First-principles data

crystal; case; functional; remark; result
Nb(110) with a terrace Br coverage of 0.8 nm⁻²; etch step *NbBr2 + *Br → NbBr3(g) (the Nb is an adatom, and takes Br from the terrace), 1.23 nm² surface cell; rev-vdW-DF2//r2SCAN+rVV10; not checked against measurements; ΔE_rxn (to adsorbed products) 0.38 eV
4H-SiC; F–Be defect pair (FC–BeSi), 4H, q = -1, sites: C (4 Si at 1.89 Å) and Si (4 C at 1.89–1.90 Å); r2SCAN; -; "C Bader charge averaged over 2 atoms located 2.1 Å from the center of the defect -2.76 e; net Bader charge of one carbon atom located 2.5 Å from the centre of the defect -2.76 e; net Bader charge of one silicon atom located 2.5 Å from the centre of the defect 2.85 e; mean net Bader charge of 2 silicon atoms located 2.8 Å from the center of the defect (algebraically lower of 2 site types there) 2.04 e; 2-atom average QTAIM charge for the higher-valued of 2 kinds of Si site 2.8 Å from the defect centre 2.74 e; Si Bader charge averaged over 2 atoms located 3.1 Å from the center of the defect 2.72 e"
reaction CoCp2* → Co(Cp)* + (Cp)* on Co/Si-terminated CoSi(100) precovered with 10.2 H per nm²; surface cell area 1.56 nm²; rev-vdW-DF2; "this method missed its lab check on clean surfaces' barriers; a lower path may have been missed; DFT didn't follow the whole path"; transition-state energy referenced to the vapour-phase reactant 0.22 eV
two-HF pathway for Si–N cleavage of the silicon nitride model cluster Si(OH)F2-NHSiH3 in water; microsolvated by 3 additional H2O, c(preassociated etchant) = 1 mol/L, associative path; LC-ωPBE-D3(BJ)/SMD//B3LYP-D4; "this method missed its lab check; the change with temperature is unreliable; ωB97M-V's Si-N barriers are far below those from measured etch rates"; lg(k/s⁻¹) per bond from Eyring theory at 80 °C and c(preassociated etchant) = 1 mol/L 5.3
elementary step Ir(CH2CHCH2)(CO)3* → Ir(CO)3* + CH2CHCH2* on Ir(211) at an H precoverage of 5.5 nm⁻²; surface cell area 1.82 nm²; harmonic transition-state theory on rev-vdW-DF2; "this method missed its lab check on clean surfaces' barriers; an adsorbed state may be short-lived; it may split as it lands; the barrier may be far too high, as the path may not begin at the reactant's lowest pose; may be too fast, as any rise to the separated fragments isn't counted"; "lg(k_fwd/s⁻¹) at 200 °C 8.4; lg(k_fwd/s⁻¹) at 300 °C 9.1; lg(k_fwd/s⁻¹) at 400 °C 9.6"
Hf(NMe2)4 adsorbed on AlN(10-10), with one OH on each top Al and one H on each top N; coverage 1.08 per nm², reacted: split into HfC6H18N3 (on O) and C2H7N (with H from the surface, unbound), 1 Hf-N bond opened; rev-vdW-DF2//r2SCAN+rVV10; "not checked against measurements; the surface is metastable, as it has a lower form; other products may be lower"; reactive chemisorption energy, gas-phase reference (negative = exothermic) -2.14 eV
single Zn atom adsorbed at the B step edge (triangular microfacet) of Ag(111); -; r2SCAN+rVV10; -; "first-neighbor distance to Ag at the foot of the step 2.58 Å; Bader net atomic charge at the bottom of the step 0.21 e; absolute Hirshfeld spin moment at the foot of the step 0.00 Bohr magnetons"
CH3OH* → CH3O* + H* on Mo(110) already carrying 10.7 × 10¹⁴ O adatoms/cm²; surface cell area 1.12 nm²; harmonic transition-state theory on r2SCAN+rVV10//rev-vdW-DF2; "the same calculation in rev-vdW-DF2 missed its lab check on clean surfaces' barriers; the layer rearranges into a lower form than its reference; the layer has a lower arrangement that the search missed"; log10 of the reverse rate coefficient in s⁻¹ per surface site at 300 °C, for unit coverages of the reacting species -4.7
reaction Rh(acac)3* → Rh(CH3C(O)CC(CH3)O)(acac)2* + H* on Al/Rh-terminated RhAl(110); acac: acetylacetonate; harmonic transition-state theory on r2SCAN+rVV10//rev-vdW-DF2; "the same calculation in rev-vdW-DF2 missed its lab check on barriers; the surface itself rearranges; close to its periodic image, so may depend on the cell's size; the barrier may be far too high, as the path may not begin at the reactant's lowest pose"; log10 of the reverse rate coefficient in s⁻¹ per surface site at 300 °C, for unit coverages of the reacting species -13.7
initially bare rutile GeO2(110), after adsorbing 3.7 HBr per nm²; 1.07 nm² cell; r2SCAN+rVV10; sensitive to the slab's thickness; "valence band edge of the top half of the slab, referenced to the vacuum level -7.05 eV; conduction band minimum of the slab's upper half relative to vacuum -4.92 eV"
Si0.5Ge0.5(100), with OH on each dimer's Si and H on its Ge, on alternate sides of the row; reaction O-H* + TiCl4 → O-TiCl3* + HCl (first ligand exchange), 1.22 nm² cell; r2SCAN+rVV10; "not checked against measurements; one random arrangement of the alloy"; "adsorption energy before reaction, E(adsorbed) − E(separated) -0.86 eV; overall reaction energy, from separated reactants to separated products -0.43 eV; reaction energy from separated reactants to separated products, best site found -0.48 eV; ΔE_rxn from the separated reactants to the adsorbed products, prior to desorption -0.64 eV; desorption energy of the gas-phase product 0.22 eV"
iridium cluster (n = 2) on a bare monoclinic-phase WO3(001) substrate; lowest-energy geometry found, no chemical reaction with the support; HSE06+D3(BJ)//r2SCAN+rVV10; "the same calculation in r2SCAN+rVV10 missed its lab check; an atom lies within the surface"; "average adatom–adatom binding energy per atom of the cluster, isolated-adatom reference (positive = attractive) 0.35 eV; detachment energy of one atom to an isolated adatom 0.70 eV; binding energy per atom relative to free atoms (positive = bound) 3.35 eV"
amorphous In-Ga mixed oxide with a molar In-to-Ga ratio of 1:5; "O atom (neighbours Ga at 1.83 Å (which has 4 O), Ga at 1.95 Å (5 O), In at 2.07 Å (4 O); 2.74 Å from the defect) at an O vacancy (charge +2; the missing O was bonded to 1 In and 2 Ga; nearest metals Ga at 2.2 Å, Ga at 2.4 Å, Ga at 2.8 Å, Ga at 2.8 Å and In at 2.9 Å)"; HSE06 ΔSCF on r2SCAN geometries; "not checked against measurements; a learned potential made the glass; without the cell's charged background, about 0.2 eV higher per unit of positive charge"; XPS chemical shift ΔEb of the O 1s level relative to its mean in the defect-free film 0.45 eV
hydroxyl-covered monoclinic ZrO2(-111) with a bridging OH density of 4.5 × 10¹⁴ cm⁻²; N atom (bonded to 2 C and Si, and to Zr of the surface) of intact adsorbed SiH2(NEt2)2, adsorbed at a surface density of 0.75 × 10¹⁴ per cm²; r2SCAN ΔSCF on r2SCAN+rVV10 geometries; "its lab check passed, but had no case like this; a bond of the surface opens"; N 1s binding energy (referenced to the vacuum level of the adsorbate-free surface, calibrated to one measured line) 403.09 eV
GaAs (gallium arsenide); S–N defect pair (SAs–NAs), charge 0, spin 1/2, about Cs symmetry, nucleus: Ga with 1 N at 2.05 Å and 3 As at 2.48 to 2.51 Å, 3.38 Å from the atom with the most spin; r2SCAN on HSE06 geometries; "this charge is never the stable one; probably depends on the cell's size"; ∫(ρ↑ − ρ↓) dV over the atom's Voronoi cell 0.038 electrons
a shorted capacitor of polar (Pca21) Hf0.5Zr0.5O2 (001) between Ti-ended TiN(111) electrodes; 8 cation planes thick, ordered alloy, rock-salt TiN strained to fit the film, abrupt single-domain model, polarization counted from cubic fluorite, with Sc in place of all the outermost cations and 1/2 O removed for each outermost cation at its top interface, polarized away from the top interface, planes counted from the interface that the polarization points away from; r2SCAN+rVV10; "not checked against measurements; the film became distorted at an interface"; "Fermi-level density of states of cation layer 7 0.037 per eV per cation; Fermi-level density of states of cation layer 8 0.29 per eV per cation"